Computed values

According to ωB97M-V//ωB97X-D3(BJ), the gas-phase ligand exchange via proton transfer WCl6 + CH3C(O)OH → W(CH3C(O)O)Cl5 + HCl has a transmission coefficient κ (Eckart tunneling, highest TS, 100 °C) of 1, a transmission coefficient κ (Eckart tunneling, highest TS, 200 °C) of 1, a transmission coefficient κ (Eckart tunneling, highest TS, 300 °C) of 1 and a transmission coefficient κ (Eckart tunneling, highest TS, 400 °C) of 1. At the ωB97M-V//ωB97X-D3(BJ) level, the gas-phase reaction of (1,3-butadiene)(cyclopentadienyl)rhodium with HI to form Rh(CH2CHCHCH2)I and cyclopentadiene shows a transmission coefficient κ (Eckart tunneling, highest TS, 100 °C) of 1, a transmission coefficient κ (Eckart tunneling, highest TS, 200 °C) of 1, a transmission coefficient κ (Eckart tunneling, highest TS, 300 °C) of 1 and a transmission coefficient κ (Eckart tunneling, highest TS, 400 °C) of 1. According to ωB97M-V//ωB97X-D3(BJ), the gas-phase reaction Hf(MeCp)2(CH3)2 + SiH3OSiOSiH3 → Hf(Si(CH3)(OSiH3)2)(MeCp)2(CH3) (second reactant: a molecular model of a twofold Si, which is a silylene; surface modeled: silica) has a transmission coefficient κ (Eckart tunneling, highest TS, 100 °C) of 1, a transmission coefficient κ (Eckart tunneling, highest TS, 200 °C) of 1, a transmission coefficient κ (Eckart tunneling, highest TS, 300 °C) of 1 and a transmission coefficient κ (Eckart tunneling, highest TS, 400 °C) of 1. At the ωB97M-V//ωB97X-D3(BJ) level, the gas-phase protolysis Al(C2H5)(CH3O)2 + CH3OH → Al(CH3O)3 + C2H6 shows a transmission coefficient κ (Eckart tunneling, highest TS, 100 °C) of 1, a transmission coefficient κ (Eckart tunneling, highest TS, 200 °C) of 1, a transmission coefficient κ (Eckart tunneling, highest TS, 300 °C) of 1 and a transmission coefficient κ (Eckart tunneling, highest TS, 400 °C) of 1. At the ωB97M-V//ωB97X-D3(BJ) level, the gas-phase reaction MoBr4 + CH3OH → Mo(CH3O)Br3 + HBr shows a transmission coefficient κ (Eckart tunneling, highest TS, 100 °C) of 1, a transmission coefficient κ (Eckart tunneling, highest TS, 200 °C) of 1, a transmission coefficient κ (Eckart tunneling, highest TS, 300 °C) of 1 and a transmission coefficient κ (Eckart tunneling, highest TS, 400 °C) of 1. At the ωB97M-V//ωB97X-D3(BJ) level, the gas-phase abstraction Rh(MeCp)(chd) + H → Rh(cyclo[CH2CHCHCHCHCH])(MeCp) + H2 (chd: 1,3-cyclohexadiene) shows a transmission coefficient κ (Eckart tunneling, highest TS, 100 °C) of 2.3, a transmission coefficient κ (Eckart tunneling, highest TS, 200 °C) of 1.7, a transmission coefficient κ (Eckart tunneling, highest TS, 300 °C) of 1.5 and a transmission coefficient κ (Eckart tunneling, highest TS, 400 °C) of 1.3. At the ωB97M-V//ωB97X-D3(BJ) level, the gas-phase ligand exchange Co(acac)2 + BCl3 → Co(acac)Cl + BCl2OC(CH3)(CHC(CH3)(O)) (acac: acetylacetonate) shows a transmission coefficient κ (Eckart tunneling, highest TS, 100 °C) of 1, a transmission coefficient κ (Eckart tunneling, highest TS, 200 °C) of 1, a transmission coefficient κ (Eckart tunneling, highest TS, 300 °C) of 1 and a transmission coefficient κ (Eckart tunneling, highest TS, 400 °C) of 1. At the ωB97M-V//ωB97X-D3(BJ) level, the ligand-exchange pathway from ReF6 + SiH2Cl2 to ReHF5 + SiHCl2F in the gas phase shows a transmission coefficient κ (Eckart tunneling, highest TS, 100 °C) of 1, a transmission coefficient κ (Eckart tunneling, highest TS, 200 °C) of 1, a transmission coefficient κ (Eckart tunneling, highest TS, 300 °C) of 1 and a transmission coefficient κ (Eckart tunneling, highest TS, 400 °C) of 1. At the ωB97M-V//ωB97X-D3(BJ) level, the gas-phase addition reaction of MoOCl3 with SiH2Cl2 giving Mo(SiH2ClO)Cl4 shows a transmission coefficient κ (Eckart tunneling, highest TS, 100 °C) of 1, a transmission coefficient κ (Eckart tunneling, highest TS, 200 °C) of 1, a transmission coefficient κ (Eckart tunneling, highest TS, 300 °C) of 1 and a transmission coefficient κ (Eckart tunneling, highest TS, 400 °C) of 1. According to ωB97M-V//ωB97X-D3(BJ), the gas-phase abstraction Ti(CH3CH(CH3)O)4 + H → Ti(CH3CH(CH2)O)(CH3CH(CH3)O)3 + H2 has a transmission coefficient κ (Eckart tunneling, highest TS, 100 °C) of 3.3, a transmission coefficient κ (Eckart tunneling, highest TS, 200 °C) of 2.1, a transmission coefficient κ (Eckart tunneling, highest TS, 300 °C) of 1.6 and a transmission coefficient κ (Eckart tunneling, highest TS, 400 °C) of 1.4. According to ωB97M-V//ωB97X-D3(BJ), the gas-phase protolysis Al(CH3CH(CH3)O)(CH3O)(CH3) + CH3OH → Al(CH3CH(CH3)O)(CH3O)2 + CH4 has a transmission coefficient κ (Eckart tunneling, highest TS, 100 °C) of 1, a transmission coefficient κ (Eckart tunneling, highest TS, 200 °C) of 1, a transmission coefficient κ (Eckart tunneling, highest TS, 300 °C) of 1 and a transmission coefficient κ (Eckart tunneling, highest TS, 400 °C) of 1. According to ωB97M-V//ωB97X-D3(BJ), the gas-phase oxidative addition of HI to the rhodium complex Rh(hfac)(CO)2, yielding RhH(hfac)I(CO)2 (hfac: hexafluoroacetylacetonate) has a transmission coefficient κ (Eckart tunneling, highest TS, 100 °C) of 1, a transmission coefficient κ (Eckart tunneling, highest TS, 200 °C) of 1, a transmission coefficient κ (Eckart tunneling, highest TS, 300 °C) of 1 and a transmission coefficient κ (Eckart tunneling, highest TS, 400 °C) of 1. At the ωB97M-V//ωB97X-D3(BJ) level, the gas-phase ligand exchange via proton transfer WBr5 + (CH3)2NNH2 → W(CH3N(CH3)NH)Br4 + HBr shows a transmission coefficient κ (Eckart tunneling, highest TS, 100 °C) of 1, a transmission coefficient κ (Eckart tunneling, highest TS, 200 °C) of 1, a transmission coefficient κ (Eckart tunneling, highest TS, 300 °C) of 1 and a transmission coefficient κ (Eckart tunneling, highest TS, 400 °C) of 1.